crystal, symmetry, case, functional, remark, result, measured
tellurantimony (Sb₂Te₃), -, "bismuth atom occupying an antimony lattice site, site fraction 1/14", rev-vdW-DF2, -, substitution energy -0.23 eV, -
alpha-Cu₃V₂O₈, -, "iron atom occupying a vanadium lattice site, site fraction 1/4", r2SCAN, -, lattice constant a 5.070 Å; lattice constant b 5.373 Å; lattice constant c 6.457 Å; mean distance from the doped site to its 4 nearest neighbours 1.689 Å; change in volume per atom -1.537 %, -
Sc2Rh5ZnB2, P4/mbm, "N substituting for B, 1 in 8", r2SCAN, -, substitution energy 2.57 eV, -
MgYAu₄Zn₂, -, "(112̄0)-cut slab, film thickness ~9 Å", MS-B86bl, -, work function 4.10 eV, -
orthorhombic HfNb₂Sb, Cmcm, -, HSE06, -, energy of formation -0.40 eV/atom, -
hexagonal YbFe₂, P6₃/mmc, "(101̄0) facet, 4.3 Å slab", HSE06, -, work function 2.82 eV, -
rhombohedral ZnHfN₂, R3̄m, "(112̄0) facet, 6.6 Å slab", vdW-DF3-opt1, -, ionization energy 4.70 eV, -
CaTiGeO5, C2/c, -, DD-r²SCANH, -, computed widest gap near the Fermi level 5.377 eV; computed gap between filled and empty levels 5.377 eV, -
triclinic La₆SiGe₂Se₃, P1̄, -, HSE06, -, computed gap between filled and empty levels 0.000 eV, -
isoferroplatinum (FePt₃), -, -, r2SCAN, not the ground state, lattice constant a 3.889 Å, a = 3.866 Å (isoferroplatinum)
orthorhombic SrGe₂, Pnma, "neutral germanium vacancy (site 3 of 3), 24-site supercell, μ_Ge at the Ge-rich limit", HSE06, doubtful: it includes the strain energy of another functional's geometry, defect formation energy 1.26 eV, -
trigonal Sr₂NiCu₃Si₂, P3m1, "neutral silicon antisite on the copper site (site 2 of 3), 32-atom simulation cell", PBEsol, -, density of states within about 0.4 eV of the Fermi level 0.425 states/eV per atom, -